Calculated properties

With RPBE//rev-vdW-DF2, we obtain for the surface reaction SiF4* → SiF3* + F* over IrSi(011), Si-terminated, axes b < a < c, with a preadsorbed Si density of 15.3 per nm² (lateral cell area: 1.57 nm²) (remark: the surface itself rearranges; the layer is metastable; DFT didn't follow the whole path; the reactant is unbound in this method, so this means little) an activation barrier from the adsorbed reactant of 1.03 eV.

Calculations on Mo(PF3)6* → Mo(PF3)5* + PF3* on NH-precovered Mo(110) (6.8 NH/nm²) (lateral cell area: 1.75 nm²) with RPBE//rev-vdW-DF2 (remark: only an estimate, as no saddle converged; the reactant is unbound in this method, so this means little) yield an activation barrier from the adsorbed reactant of 1.78 eV.